DFT results

La3Pd4Zn4 (Immm) / SevenNet-0 (machine-learned potential) / volume 20.8 Å³/atom
trigonal ordered Si0.25Ge0.75 (P3m1, No. 156) / r2SCAN / E_form 0.02 eV per atom